Relaxed structures from a DFT study of the Ga vacancy at the P core of the 30° Shockley partial in GaP (F-43m)

They can include metastable forms and reference structures, such as a clean host or a free molecule. Learned potentials proposed many of the starting structures, and made any amorphous part.

The defect in the dipole's cell (Ga287P288, charge -1), relaxed in r2SCAN:
575
Lattice="20.6184 -18.908 0.9328 19.5518 18.908 -0.8187 0 0 15.4207" pbc="T T T"
P 12.02 9.068 -0.349
Ga 27.612 9.816 -0.275
P 16.511 5.881 -0.169
Ga 25.427 6.664 -0.194
P 18.739 9.028 -0.153
P 25.403 9.021 -0.2
Ga 14.265 9.834 -0.223
P 14.295 12.2 -0.197
P 21.046 2.738 -0.061
Ga 16.54 3.512 -0.098
Ga 23.265 3.523 -0.088
P 23.209 5.882 -0.142
Ga 18.744 6.663 -0.14
Ga 20.968 9.813 -0.148
P 20.986 12.178 -0.112
Ga 16.538 12.974 -0.124
Ga 23.212 12.963 -0.139
P 23.258 15.328 -0.062
P 16.607 15.335 -0.039
Ga 18.851 16.134 -0.013
P 18.92 -0.404 0.082
Ga 21.14 0.38 0.053
P 16.863 -3.545 0.214
Ga 12.458 -2.868 0.249
Ga 19.077 -2.76 0.182
Ga 25.819 -2.745 0.233
P 12.1 -0.523 0.22
Ga 14.374 0.399 0.218
P 28.169 -6.661 0.388
Ga 10.314 -6.12 0.426
P 10.343 -3.83 0.381
P 30.427 -3.442 0.39
Ga 30.41 -5.828 0.481
P 8.065 -6.755 0.567
Ga 5.93 -2.81 0.707
Ga 32.698 -2.7 0.828
P 6.067 -0.422 0.876
Ga 3.858 0.422 0.961
P 39.659 -0.406 1.067
Ga 37.452 0.396 1.122
P 32.872 -0.355 1.232
P 4.082 2.779 1.156
Ga 6.351 3.552 1.193
P 10.011 -0.418 1.255
P 6.4 5.915 1.316
Ga 33.164 3.597 1.442
P 10.966 2.594 1.52
P 33.201 5.944 1.475
Ga 8.662 6.671 1.49
P 30.951 2.881 1.61
Ga 28.753 6.722 1.61
P 28.741 9.066 1.629
Ga 10.898 9.87 1.557
Ga 13.086 3.546 1.731
P 13.156 5.917 1.656
P 26.551 5.897 1.724
Ga 15.385 6.684 1.741
P 15.39 9.049 1.717
Ga 24.316 9.834 1.737
P 17.69 2.742 1.847
P 24.391 2.745 1.842
Ga 26.602 3.535 1.778
P 19.874 5.887 1.795
Ga 22.1 6.675 1.785
P 22.09 9.04 1.775
Ga 17.624 9.824 1.771
P 17.648 12.187 1.805
P 24.342 12.205 1.766
Ga 19.88 12.971 1.823
P 28.881 -0.389 1.883
Ga 24.513 0.386 1.94
Ga 19.917 3.525 1.854
P 19.939 15.334 1.905
Ga 22.169 16.131 1.887
P 22.299 -0.404 1.977
Ga 17.787 0.385 1.999
P 18.019 -16.144 2.122
Ga 20.243 -15.344 2.091
P 20.22 -3.544 2.113
Ga 15.73 -2.767 2.138
Ga 22.442 -2.76 2.114
P 15.568 -0.41 2.084
P 20.301 -12.983 2.165
Ga 15.864 -12.188 2.221
Ga 22.533 -12.195 2.175
P 15.867 -9.834 2.242
P 22.552 -9.833 2.204
Ga 18.085 -9.044 2.203
Ga 24.788 -9.049 2.246
P 18.06 -6.687 2.189
P 24.777 -6.686 2.222
Ga 20.282 -5.902 2.175
P 13.535 -3.57 2.23
P 26.969 -3.531 2.201
Ga 9.415 -2.697 2.2
Ga 29.202 -2.706 2.241
Ga 30.938 0.623 2.243
Ga 13.604 -5.917 2.26
Ga 27.013 -5.892 2.29
P 29.282 -9.852 2.39
Ga 11.419 -9.086 2.367
P 11.403 -6.743 2.387
P 31.536 -6.656 2.443
Ga 7.019 -5.891 2.511
P 7.137 -3.509 2.551
Ga 33.791 -5.906 2.653
P 33.846 -3.544 2.738
Ga 36.114 -2.776 2.829
Ga 6.928 0.544 2.829
P 2.765 -0.404 2.869
Ga 0.558 0.406 2.917
P 36.346 -0.418 3.031
Ga 34.15 0.36 3.128
P 7.517 2.762 3.137
P 34.252 2.75 3.326
Ga 9.9 3.408 3.381
P 9.776 5.821 3.447
Ga 32.095 6.712 3.423
Ga 29.88 3.691 3.549
P 29.854 6.013 3.538
P 12.014 9.054 3.513
Ga 12.006 6.671 3.554
Ga 14.258 9.831 3.633
Ga 27.633 9.838 3.572
P 14.299 2.725 3.679
P 27.718 2.756 3.698
Ga 16.528 3.511 3.749
P 16.513 5.881 3.68
P 23.22 5.89 3.709
Ga 18.744 6.665 3.714
Ga 25.438 6.681 3.655
P 18.741 9.03 3.699
P 25.417 9.041 3.653
Ga 20.97 9.817 3.705
P 14.284 12.2 3.661
P 20.992 12.181 3.737
Ga 16.528 12.972 3.735
Ga 23.22 12.969 3.706
Ga 27.79 0.373 3.827
P 21.055 2.743 3.787
Ga 23.27 3.529 3.762
P 16.587 15.334 3.825
P 23.286 15.335 3.776
Ga 18.828 16.132 3.845
P 12.094 -0.456 3.903
P 18.965 -0.403 3.912
P 25.592 -0.403 3.905
Ga 21.174 0.384 3.892
P 21.345 -16.135 4.013
Ga 23.585 -15.337 4.024
Ga 19.09 -2.759 4.028
Ga 14.305 0.351 3.957
Ga 16.908 -15.352 4.066
P 16.965 -12.988 4.132
P 23.648 -12.977 4.106
Ga 19.186 -12.196 4.1
P 19.199 -9.834 4.128
Ga 21.426 -9.047 4.127
P 21.407 -6.687 4.111
Ga 16.943 -5.905 4.118
Ga 23.638 -5.906 4.134
P 16.881 -3.55 4.058
P 23.579 -3.547 4.063
Ga 25.809 -2.753 4.095
Ga 25.893 -12.197 4.166
P 25.919 -9.828 4.187
Ga 14.758 -9.057 4.181
P 14.734 -6.707 4.169
P 28.171 -6.658 4.244
P 30.441 -3.438 4.241
Ga 12.466 -2.718 4.19
P 12.547 -9.857 4.262
Ga 28.165 -9.038 4.291
Ga 10.269 -5.882 4.294
Ga 30.415 -5.826 4.334
P 10.251 -3.502 4.284
P 8.075 -6.715 4.424
Ga 5.976 -2.805 4.511
Ga 32.735 -2.731 4.671
Ga 31.005 0.62 4.726
P 6.119 -0.431 4.756
Ga 3.884 0.413 4.804
P 39.597 -0.406 4.934
Ga 37.392 0.397 5.003
P 4.092 2.772 5.012
P 33.061 -0.411 5.076
Ga 6.357 3.549 5.077
P 6.398 5.912 5.166
Ga 33.185 3.601 5.276
P 33.209 5.946 5.329
Ga 8.659 6.662 5.332
P 30.986 2.865 5.426
Ga 10.895 9.87 5.412
P 10.951 2.643 5.478
P 13.144 5.875 5.512
Ga 28.749 6.734 5.488
P 28.741 9.078 5.49
Ga 13.181 3.497 5.583
Ga 26.594 3.542 5.613
P 19.876 5.886 5.646
P 26.548 5.904 5.577
Ga 15.382 6.665 5.591
Ga 22.099 6.667 5.637
P 15.383 9.034 5.57
P 22.078 9.026 5.629
Ga 17.62 9.814 5.623
Ga 24.299 9.807 5.592
P 24.298 12.164 5.626
P 29.054 -0.339 5.73
P 17.705 2.745 5.688
P 24.385 2.747 5.696
Ga 19.926 3.525 5.703
P 17.646 12.179 5.656
Ga 19.879 12.967 5.672
P 19.94 15.33 5.747
Ga 22.17 16.131 5.725
P 15.634 -0.404 5.828
P 22.28 -0.405 5.845
Ga 17.834 0.387 5.817
Ga 24.484 0.387 5.818
Ga 20.23 -15.341 5.95
P 18.004 -16.143 5.981
P 20.296 -12.98 6.022
Ga 22.527 -12.188 6.032
P 18.062 -6.687 6.048
Ga 20.282 -5.901 6.032
P 20.218 -3.544 5.97
Ga 15.773 -2.756 5.984
Ga 22.439 -2.76 5.971
Ga 11.238 0.298 5.951
Ga 15.87 -12.186 6.074
P 15.871 -9.833 6.101
P 22.551 -9.826 6.059
Ga 18.088 -9.044 6.061
Ga 24.789 -9.042 6.103
P 24.782 -6.677 6.077
Ga 13.624 -5.94 6.106
Ga 27.022 -5.879 6.144
P 13.593 -3.598 6.057
P 26.989 -3.512 6.054
Ga 29.23 -2.674 6.089
P 29.283 -9.86 6.241
Ga 11.419 -9.081 6.184
P 11.411 -6.736 6.17
P 31.532 -6.656 6.301
Ga 9.179 -2.877 6.329
Ga 6.961 -5.968 6.373
P 6.968 -3.62 6.449
Ga 33.786 -5.905 6.518
P 33.833 -3.542 6.616
Ga 36.096 -2.766 6.696
P 2.745 -0.404 6.694
Ga 0.549 0.407 6.744
Ga 7.105 0.426 6.751
P 36.279 -0.402 6.928
Ga 34.065 0.417 7.05
P 7.47 2.753 7.021
P 9.179 -0.591 7.051
P 34.24 2.78 7.192
Ga 9.783 3.457 7.314
P 9.769 5.847 7.304
Ga 32.088 6.715 7.272
Ga 29.887 3.586 7.383
P 29.869 5.944 7.383
Ga 12.011 6.668 7.41
P 12.016 9.051 7.365
Ga 27.621 9.827 7.431
P 27.699 2.773 7.543
P 16.526 5.895 7.535
Ga 25.433 6.669 7.514
P 25.41 9.027 7.509
Ga 14.261 9.825 7.486
P 14.291 12.193 7.513
Ga 27.863 0.42 7.622
P 14.364 2.737 7.552
P 21.053 2.741 7.645
Ga 16.583 3.534 7.601
Ga 23.27 3.527 7.62
P 23.214 5.886 7.567
Ga 18.755 6.672 7.568
P 18.739 9.033 7.555
Ga 20.966 9.813 7.561
P 20.975 12.174 7.595
Ga 16.534 12.97 7.586
Ga 23.197 12.957 7.566
P 23.225 15.318 7.641
P 25.644 -0.389 7.736
P 16.602 15.331 7.671
Ga 18.845 16.132 7.696
P 12.468 -0.454 7.836
P 18.948 -0.4 7.778
Ga 14.618 0.387 7.774
Ga 21.159 0.383 7.76
P 21.342 -16.135 7.862
Ga 16.907 -15.348 7.929
Ga 23.581 -15.335 7.876
P 16.886 -3.547 7.921
P 23.585 -3.538 7.917
Ga 19.095 -2.755 7.89
Ga 25.816 -2.742 7.942
P 16.965 -12.986 7.99
P 23.646 -12.975 7.956
Ga 19.186 -12.193 7.959
Ga 25.893 -12.201 8.022
P 19.202 -9.832 7.985
P 25.917 -9.831 8.042
Ga 14.752 -9.063 8.039
Ga 21.428 -9.044 7.985
P 14.731 -6.711 8.032
P 21.41 -6.683 7.967
Ga 16.942 -5.904 7.975
Ga 23.641 -5.898 7.989
Ga 12.506 -2.814 7.98
P 12.53 -9.84 8.109
Ga 28.163 -9.043 8.142
P 28.168 -6.663 8.098
Ga 10.324 -6.063 8.14
P 10.354 -3.75 8.128
P 30.427 -3.442 8.101
Ga 30.409 -5.829 8.192
P 8.075 -6.74 8.276
Ga 5.878 -2.791 8.395
Ga 32.699 -2.7 8.54
P 5.913 -0.414 8.574
Ga 3.77 0.43 8.665
P 39.643 -0.407 8.789
Ga 37.441 0.395 8.839
P 32.876 -0.356 8.945
P 4.066 2.78 8.871
Ga 6.339 3.55 8.94
P 6.388 5.913 9.031
Ga 33.165 3.594 9.15
P 33.202 5.941 9.182
Ga 8.647 6.668 9.197
P 9.222 -0.613 9.32
P 10.983 2.7 9.32
P 30.951 2.881 9.319
Ga 28.753 6.721 9.319
P 28.742 9.066 9.337
Ga 10.897 9.866 9.267
Ga 13.211 3.527 9.438
P 13.158 5.894 9.366
P 26.551 5.897 9.434
Ga 15.395 6.676 9.448
P 15.386 9.041 9.428
Ga 24.299 9.808 9.446
Ga 26.601 3.535 9.489
P 19.876 5.887 9.504
Ga 22.099 6.667 9.495
P 22.078 9.027 9.484
Ga 17.622 9.819 9.481
P 17.643 12.183 9.516
P 24.301 12.165 9.475
Ga 19.874 12.968 9.534
P 28.88 -0.388 9.594
P 17.711 2.745 9.555
P 24.389 2.745 9.554
Ga 19.931 3.527 9.563
P 19.93 15.331 9.616
Ga 22.157 16.132 9.598
P 22.289 -0.401 9.701
Ga 11.311 0.375 9.669
Ga 17.85 0.388 9.712
Ga 24.507 0.387 9.656
P 18.014 -16.144 9.834
Ga 20.236 -15.342 9.805
P 20.223 -3.54 9.829
Ga 15.777 -2.76 9.847
Ga 22.445 -2.757 9.828
P 15.649 -0.403 9.76
P 20.298 -12.982 9.877
Ga 15.866 -12.192 9.932
Ga 22.528 -12.192 9.89
P 22.549 -9.83 9.915
Ga 18.087 -9.044 9.917
P 18.063 -6.685 9.904
P 24.774 -6.683 9.932
Ga 20.284 -5.899 9.889
P 13.58 -3.579 9.923
P 26.966 -3.528 9.91
P 15.871 -9.838 9.955
Ga 24.785 -9.047 9.958
Ga 13.619 -5.935 9.965
Ga 27.011 -5.888 9.997
Ga 9.205 -2.906 9.982
Ga 29.201 -2.705 9.95
Ga 30.939 0.623 9.953
P 29.281 -9.856 10.096
Ga 11.423 -9.095 10.066
P 11.415 -6.752 10.081
P 31.536 -6.66 10.153
Ga 6.965 -5.964 10.218
P 6.986 -3.613 10.268
Ga 33.791 -5.909 10.364
P 33.847 -3.546 10.449
Ga 7.237 0.386 10.37
Ga 36.116 -2.778 10.542
P 2.746 -0.406 10.596
Ga 0.549 0.405 10.642
P 36.349 -0.419 10.752
Ga 34.152 0.36 10.844
P 7.509 2.714 10.847
P 34.251 2.75 11.038
Ga 32.097 6.705 11.129
Ga 9.793 3.457 11.182
P 9.773 5.85 11.156
P 29.854 6.012 11.248
P 12.017 9.052 11.221
Ga 29.88 3.689 11.258
Ga 12.014 6.669 11.27
Ga 14.261 9.83 11.345
Ga 27.631 9.823 11.284
P 14.338 2.742 11.415
P 27.717 2.755 11.409
P 16.52 5.89 11.394
P 23.217 5.885 11.422
Ga 18.751 6.668 11.425
Ga 25.436 6.674 11.368
P 18.74 9.032 11.411
P 25.413 9.032 11.363
Ga 20.968 9.816 11.416
P 14.286 12.2 11.373
P 20.987 12.18 11.449
Ga 16.531 12.972 11.448
Ga 23.213 12.967 11.42
Ga 27.789 0.373 11.538
P 21.051 2.741 11.505
Ga 16.569 3.527 11.462
Ga 23.268 3.524 11.477
P 16.592 15.334 11.539
P 23.273 15.334 11.49
P 25.59 -0.403 11.619
Ga 21.16 0.383 11.625
Ga 18.835 16.131 11.562
P 21.341 -16.135 11.725
Ga 23.581 -15.336 11.739
Ga 19.097 -2.755 11.748
P 12.259 -0.43 11.686
P 18.94 -0.399 11.666
Ga 14.475 0.39 11.654
Ga 16.907 -15.353 11.78
P 16.965 -12.99 11.846
P 23.645 -12.975 11.818
Ga 19.185 -12.196 11.814
P 19.199 -9.834 11.841
Ga 21.426 -9.047 11.841
P 21.407 -6.686 11.824
Ga 16.945 -5.902 11.834
Ga 23.638 -5.904 11.847
P 16.887 -3.542 11.782
P 23.579 -3.546 11.777
Ga 12.448 -2.788 11.829
Ga 25.808 -2.753 11.807
Ga 25.889 -12.194 11.882
P 25.917 -9.825 11.897
Ga 14.76 -9.063 11.891
P 14.738 -6.711 11.881
P 28.17 -6.652 11.948
P 30.442 -3.437 11.95
P 12.55 -9.865 11.964
Ga 28.16 -9.029 11.993
Ga 10.278 -5.943 11.995
Ga 30.415 -5.824 12.042
P 10.245 -3.569 11.975
P 8.067 -6.732 12.13
Ga 5.953 -2.787 12.246
Ga 32.735 -2.731 12.381
P 6.212 -0.418 12.382
Ga 31.005 0.62 12.435
Ga 3.974 0.402 12.477
P 39.61 -0.408 12.665
Ga 37.402 0.396 12.725
P 4.106 2.766 12.713
P 33.06 -0.411 12.789
Ga 6.371 3.532 12.782
P 6.402 5.905 12.871
Ga 33.185 3.602 12.988
P 33.208 5.948 13.041
Ga 8.647 6.695 13.04
P 30.986 2.866 13.136
Ga 10.897 9.876 13.119
P 10.927 2.7 13.2
P 13.145 5.882 13.228
Ga 28.747 6.728 13.2
P 28.738 9.07 13.203
Ga 13.169 3.506 13.306
Ga 26.593 3.539 13.325
P 26.546 5.9 13.29
Ga 15.384 6.667 13.307
Ga 22.094 6.661 13.349
P 15.385 9.036 13.283
P 22.074 9.021 13.34
Ga 17.623 9.816 13.336
Ga 24.295 9.801 13.302
P 24.295 12.158 13.335
P 29.056 -0.339 13.439
P 17.69 2.739 13.416
P 24.383 2.744 13.41
Ga 19.918 3.517 13.421
P 19.869 5.879 13.36
P 17.652 12.181 13.369
Ga 19.885 12.97 13.387
Ga 22.189 16.135 13.443
Ga 24.482 0.385 13.533
P 19.953 15.335 13.466
P 22.276 -0.407 13.566
Ga 11.161 0.364 13.607
Ga 17.764 0.382 13.578
P 18.006 -16.143 13.694
Ga 20.232 -15.343 13.662
P 20.297 -12.982 13.734
Ga 22.528 -12.189 13.746
Ga 20.281 -5.902 13.746
P 13.573 -3.587 13.74
P 20.216 -3.544 13.689
Ga 15.756 -2.753 13.697
Ga 22.438 -2.762 13.686
P 15.514 -0.397 13.653
Ga 15.869 -12.185 13.787
P 15.869 -9.832 13.815
P 22.552 -9.827 13.771
Ga 18.086 -9.044 13.773
Ga 24.79 -9.042 13.814
P 18.06 -6.686 13.763
P 24.784 -6.677 13.788
Ga 13.613 -5.943 13.807
P 26.991 -3.513 13.764
Ga 29.231 -2.674 13.799
P 29.279 -9.837 13.941
Ga 11.423 -9.108 13.891
P 11.413 -6.77 13.877
Ga 27.023 -5.879 13.854
P 31.534 -6.652 14.008
Ga 9.197 -2.941 14.001
Ga 6.958 -5.979 14.083
Ga 33.787 -5.902 14.228
P 6.972 -3.633 14.153
P 33.834 -3.54 14.326
Ga 36.098 -2.765 14.408
P 2.829 -0.401 14.396
Ga 7.198 0.427 14.414
Ga 0.607 0.402 14.46
P 9.251 -0.649 14.563
P 36.278 -0.402 14.642
P 7.515 2.76 14.717
Ga 34.064 0.419 14.762
P 34.24 2.782 14.904
P 9.763 5.902 14.989
Ga 32.087 6.716 14.987
Ga 9.825 3.53 15.107
Ga 29.887 3.586 15.094
P 29.869 5.943 15.095
Ga 12.009 6.69 15.127
Ga 27.867 0.419 15.332
P 14.299 2.741 15.292
P 27.7 2.771 15.254
P 25.651 -0.392 15.444
P 21.355 -16.138 15.571
Ga 16.908 -15.348 15.64
Ga 23.593 -15.343 15.576
P 23.588 -3.541 15.628
P 16.964 -12.986 15.701
P 23.654 -12.981 15.666
Ga 19.186 -12.195 15.67
Ga 25.9 -12.205 15.727
P 19.202 -9.833 15.695
Ga 14.745 -9.054 15.749
Ga 21.429 -9.046 15.695
P 14.717 -6.7 15.742
P 21.412 -6.686 15.677
Ga 16.931 -5.903 15.686
Ga 23.643 -5.901 15.7
P 12.526 -9.839 15.828
P 25.921 -9.834 15.751
Ga 28.164 -9.041 15.854
